Computed values

Q: What does r2SCAN+rVV10 give for the (11-20) face of trigonal BaMg2Bi2 in P-3m1?
A: The surface energy per unit area is 0.64 J m⁻².

Q: What does DFT (PBEsol) give for the TiN metal gate on 1.8 nm of HfO2 over 0.7 nm of SiO2 with 1 aluminum atom(s) in the capping plane and with 3 oxygen-plane and 4 contact-plane sites vacant?
A: The W_sep is 9.92 J m⁻².

Task: estimate the DFT (PBE) result for the (100) face of cubic CsPt in Pm-3m (remark: perhaps lowered by a distortion).
Answer: surface energy per unit area 0.22 J m⁻²

Task: estimate the DFT (PBE) result for cubic YRu2 in Fd-3m.
Answer: V/N 17.9 Å3/atom